Computed values

## F-43m BN(110) on F-43m AlP(110)
r2SCAN+rVV10 results
W_sep: 0.572 J/m^2
minimum distance across the interface d_min: 1.99 Å
interface dipole barrier: 0.133 eV